{"compound": "RbC6O2Br4", "space_group": "P212121", "method": "r²SCAN", "distance to the convex hull [meV/atom]": 343, "E_coh [eV per atom]": 4.72}
{"compound": "monoclinic In5Ga4", "space_group": "C2/m", "method": "r²SCAN", "distance to the convex hull [meV/atom]": 71}
{"compound": "tetragonal Ce2VZnAs2O2", "space_group": "P-4m2", "method": "r²SCAN", "distance to the convex hull [meV/atom]": 29, "Fermi-level density of states [per eV per atom]": 0.47, "band value of the electronic specific heat coefficient [mJ/(mol K²)]": 8.80}
{"compound": "SmCd2", "space_group": "P6/mmm", "method": "r²SCAN", "distance to the convex hull [meV/atom]": 0.0}
{"compound": "tetragonal CaIn8", "space_group": "I4/mmm", "method": "r²SCAN", "distance to the convex hull [meV/atom]": 50}
{"compound": "Sr2Ni3N2", "space_group": "Cmce", "method": "r²SCAN", "distance to the convex hull [meV/atom]": 22}
{"compound": "tetragonal BaMgBiSb", "space_group": "I4/mmm", "method": "r²SCAN+rVV10", "distance to the convex hull [meV/atom]": 0.0}
{"compound": "tetragonal V4Al3", "space_group": "I4/mmm", "method": "r²SCAN", "distance to the convex hull [meV/atom]": 93}
{"compound": "triclinic CoAuZn6", "space_group": "P-1", "method": "r²SCAN", "distance to the convex hull [meV/atom]": 78, "E_coh [eV per atom]": 2.17, "Fermi-level density of states [per eV per atom]": 0.22, "band value of the electronic specific heat coefficient [mJ/(mol K²)]": 4.16, "theoretical density [g/cc]": 9.48, "E_form (SOC) [eV per atom]": -0.052}
{"compound": "monoclinic PtAuSbO6", "space_group": "C2/c", "method": "r²SCAN", "distance to the convex hull [meV/atom]": 58, "E_coh [eV per atom]": 3.93, "theoretical density [g/cc]": 9.04, "E_form (SOC) [eV per atom]": -0.755}
{"compound": "monoclinic Sr4PaN4", "space_group": "C2/m", "method": "r²SCAN+rVV10", "distance to the convex hull [meV/atom]": 41, "E_coh [eV per atom]": 5.00, "theoretical density [g/cc]": 5.81, "E_form (SOC) [eV per atom]": -1.248}
{"compound": "monoclinic K2SrPaTe4", "space_group": "P2/m", "method": "r²SCAN+rVV10", "distance to the convex hull [meV/atom]": 9}